La2Zr2O7 (Fd-3m), Cl substituting for O (next to 4 La), 1 in 28
functional: SevenNet-l3i5 (machine-learned potential)
substitution energy: 4.8 eV

SrZrO2 (R3m)
functional: DFT (PBEsol)
shear modulus (Hill average): 35.19 GPa
Young's modulus (Hill average): 91.40 GPa
elastic constant C11: 174.6 GPa
elastic constant C12: 94.51 GPa
elastic constant C13: 24.75 GPa